GFN1-xTB (tight binding) run on carbon, nanosheet finished: mean in-plane Young's modulus of the sheet = 172.4 N/m
SevenNet-l3i5 (machine-learned potential) run on H4MgMnO4, nanosheet (remark: not the ground state) finished: mean in-plane Young's modulus of the sheet = 52.93 N/m
DFT-PBEsol run on PbSnSe2, sheet finished: mean in-plane Young's modulus of the sheet = 52.59 N/m
MACE-MPA-0 (machine-learned potential) run on indium monoselenide, nanosheet finished: mean in-plane Young's modulus of the sheet = 47.34 N/m
DFT-PBE run on ferric chloride, nanosheet (remark: not the ground state) finished: mean in-plane Young's modulus of the sheet = 22.17 N/m, largest spin moment on one atom = 3.863 μB
DFT-PBE run on Ga6TeS2Se3, nanosheet finished: mean in-plane Young's modulus of the sheet = 66.46 N/m
PET-OMat-S (machine-learned potential) run on H2Al2S3O, nanosheet finished: mean in-plane Young's modulus of the sheet = 46.40 N/m
PET-OMat-S (machine-learned potential) run on AlBN2, nanosheet finished: mean in-plane Young's modulus of the sheet = 145.7 N/m
GFN1-xTB (tight binding) run on ordered Si0.75Ge0.25C, nanosheet finished: mean in-plane Young's modulus of the sheet = 121.6 N/m
PET-OMAD-S (machine-learned potential) run on CdPb2Br6, nanosheet finished: mean in-plane Young's modulus of the sheet = 15.89 N/m
DFT-PBE run on ordered GaS0.5Se0.5, nanosheet finished: mean in-plane Young's modulus of the sheet = 70.65 N/m
DFT-PBE run on B4P3N, sheet finished: mean in-plane Young's modulus of the sheet = 152.3 N/m
PET-MAD-S 1.6+D3(BJ) (machine-learned potential) run on tin diselenide, nanosheet finished: mean in-plane Young's modulus of the sheet = 58.82 N/m
PET-OMat-S (machine-learned potential) run on Al3BN4, nanosheet finished: mean in-plane Young's modulus of the sheet = 131.2 N/m
DFT-PBE run on ZnAlGaP2I2, nanosheet finished: mean in-plane Young's modulus of the sheet = 20.48 N/m, energy of mixing from ZnAl2P2I2 and ZnGa2P2I2 as such sheets = -3.649 meV/atom
DFT-PBE run on BN, sheet finished: mean in-plane Young's modulus of the sheet = 275.2 N/m